Simulation summary

* CH3CHCH2* → CH3CHCH* + H* on Ru(10-15): harmonic transition-state theory on r²SCAN+rVV10//rev-vdW-DF2 (remark: the same calculation in rev-vdW-DF2 missed its lab check on barriers) decadic logarithm of the forward rate coefficient in s⁻¹ at 200 °C 8.1, decadic logarithm of the forward rate coefficient in s⁻¹ at 300 °C 9.0, decadic logarithm of the forward rate coefficient in s⁻¹ at 400 °C 9.6, log10 of the reverse rate constant in s⁻¹ at 300 °C, per site at unit coverages 6.9, log10 of the reactive sticking probability at 300 °C 0.0
* CH3NH2* → CH3NH* + H* on Mo(110): harmonic transition-state theory on optB88-vdW//rev-vdW-DF2 (remark: the same calculation in rev-vdW-DF2 missed its lab check on barriers) decadic logarithm of the forward rate coefficient in s⁻¹ at 200 °C 5.9, decadic logarithm of the forward rate coefficient in s⁻¹ at 300 °C 7.0, decadic logarithm of the forward rate coefficient in s⁻¹ at 400 °C 7.9, log10 of the reverse rate constant in s⁻¹ at 300 °C, per site at unit coverages -0.6, log10 of the reactive sticking probability at 300 °C 0.0